Computed values

SbSe2 (space group C2/m) / HSE06+D3 / volume per atom 28.5 Å3/atom
RbAgSiF6 (space group P312), neutral F interstitial, 27-atom cell / AM05 / total spin magnetic moment of the cell 0.991 μ_B / maximum atom-resolved spin moment 0.322 μ_B
BiSr5As2 (space group Fmmm), Si-on-As substitution (SiAs), 1 in 8 / DFT-HSE06 / energy of substitution 2.32 eV
Ta3Nb5 (space group P4/mmm), (110) surface, 11.6 Å film / DFT-PBEsol / electronic density of states near the Fermi level (within about 0.2 eV) 1.384 states/eV per atom
VW3N4 (space group Pmm2), neutral W vacancy (site 2 of 3), 32-atom cell / PBEsol+DMFT / highest long-lived on-site d-electron moment in the paramagnetic (PM) phase 0.237 μ_B / max. instantaneous d moment 1.758 μ_B
Cu2HgGeSe2Te2 (space group Fmm2), (110) surface, 8.9 Å film / DFT (LDA) / electronic density of states near the Fermi level (within about 0.2 eV) 0.381 states/eV per atom
(010) KRbSe5 surface (space group Cm), 16.8 Å film / r2SCAN+D3(BJ) / E_vac − E_CBM 3.48 eV
Sr2UCu2S5 (space group C2/m) / DFT-PBEsol / avg. distance from Cu to its 4 NNs 2.299 Å